crystal & symmetry & system & theory & remark & result \\
\hline
Ba-Zn compound Ba2Zn & I4/mcm & (1 0 1) surface, 8.2 Å thick film & optPBE-vdW & - & density of states N(E) averaged over approximately E_F ± 0.2 eV 1.589 states/eV per atom \\
zirconium aluminum arsenide (Zr6AlAs2) & P-62m & (10-10) surface, 6.3 Å thick film & DFT (PBEsol) & - & density of states N(E) averaged over approximately E_F ± 0.2 eV 1.425 states/eV per atom \\
vanadium oxide (V2O3) & C2/m & - & DFT (PBEsol) & - & density of states N(E) averaged over approximately E_F ± 0.2 eV 0.637 states/eV per atom \\
copper iron sulfide (CuFe2S3) & Pnma & (0 1 0) surface, 14.4 Å thick film & HSE06 hybrid DFT & - & density of states N(E) averaged over approximately E_F ± 0.2 eV 0.198 states/eV per atom \\
MgAl2B6 & - & (10-10) film, about 14 Å thick ({11-20} on the underlying hexagonal axes) & r2SCAN meta-GGA & - & density of states N(E) averaged over approximately E_F ± 0.2 eV 0.147 states/eV per atom \\
Sc-Zr-Zn compound ScZrZn2 & Fm-3m & (1 1 0) surface, 11.6 Å thick film & WC & - & density of states N(E) averaged over approximately E_F ± 0.2 eV 0.944 states/eV per atom \\
Ca-Pd-Au-Ag compound CaPdAuAg & I-4m2 & (1 0 0) surface, 6.3 Å thick film & HISS & doubtful & density of states N(E) averaged over approximately E_F ± 0.2 eV 0.321 states/eV per atom \\
AuF2 & Cmce & sheet, 1 layer & HSE06+D3(BJ) & - & density of states N(E) averaged over approximately E_F ± 0.2 eV 0.434 states/eV per atom \\
Nb-Rh compound Nb4Rh & R-3m & - & r²SCAN-L & - & density of states N(E) averaged over approximately E_F ± 0.2 eV 0.863 states/eV per atom \\
palladium telluride (Pd2Te3) & - & film, in (10-10) orientation,, thickness: approx. 11 Å & HSE06 hybrid DFT & doubtful & density of states N(E) averaged over approximately E_F ± 0.2 eV 0.218 states/eV per atom \\
Sc-Ti-Ir-Ni compound ScTiIrNi & F-43m & (1 1 0) surface, 4.4 Å thick film & HSE06 hybrid DFT & - & density of states N(E) averaged over approximately E_F ± 0.2 eV 0.716 states/eV per atom \\
Au-Zn compound Au2Zn3 & P-3m1 & - & DFT (PBEsol) & - & density of states N(E) averaged over approximately E_F ± 0.2 eV 0.305 states/eV per atom \\
Ti-Ta-Al compound Ti4TaAl5 & P4/mmm & (1 1 0) surface, 5.9 Å thick film & DFT (PBEsol) & - & density of states N(E) averaged over approximately E_F ± 0.2 eV 1.035 states/eV per atom \\
BaAuGa & P213 & (001) surface, 6.9 Å film & r²SCAN+SOC & - & density of states N(E) averaged over approximately E_F ± 0.2 eV 0.523 states/eV per atom \\
cobalt titanium sulfide (CoTi2S4) & C2/m & (0 0 1) surface, 5.1 Å thick film & r2SCAN meta-GGA & - & density of states N(E) averaged over approximately E_F ± 0.2 eV 0.480 states/eV per atom \\
Sr-Mg-Rh compound SrMg2Rh & Cmcm & (0 0 1) surface, 4.0 Å thick film & HSE06 hybrid DFT & - & density of states N(E) averaged over approximately E_F ± 0.2 eV 0.389 states/eV per atom \\
Ru-Rh-Zn-Sn compound RuRhZnSn & F-43m & (1 1 0) surface, 6.5 Å thick film & HSE06 hybrid DFT & - & density of states N(E) averaged over approximately E_F ± 0.2 eV 0.371 states/eV per atom \\
BaRh2Sb & R-3m & (11-20) surface, 9.0 Å film & v2-sregTM & - & density of states N(E) averaged over approximately E_F ± 0.2 eV 0.488 states/eV per atom \\
IrRhAl2 & Fm-3m & - & DFT (PBEsol) & - & density of states N(E) averaged over approximately E_F ± 0.2 eV 0.331 states/eV per atom; mean magnitude of the group velocity on the Fermi surface 4.439 10⁵ m/s \\
zinc indium antimonide (Zn2InSb2) & P-3m1 & (11-20) surface, 8.6 Å thick film & DFT (PBEsol) & - & density of states N(E) averaged over approximately E_F ± 0.2 eV 0.371 states/eV per atom \\
silver aluminum telluride (Ag2AlTe3) & Cc & (0 1 0) surface, 19.9 Å thick film & DFT-LDA & - & density of states N(E) averaged over approximately E_F ± 0.2 eV 0.604 states/eV per atom \\
La-Pd-Ga-Al compound LaPdGaAl & R3m & (11-20) surface, 8.5 Å thick film & r²SCAN+SOC & - & density of states N(E) averaged over approximately E_F ± 0.2 eV 0.727 states/eV per atom \\
tetragonal V5Si3 (1 0 1) & - & 10.4 Å thick film & HSE06 hybrid DFT & - & density of states N(E) averaged over approximately E_F ± 0.2 eV 0.404 states/eV per atom \\
V-Ag compound V3Ag2 & I4/mmm & (1 1 0) surface, 4.2 Å thick film & HSE06 hybrid DFT & - & density of states N(E) averaged over approximately E_F ± 0.2 eV 0.784 states/eV per atom \\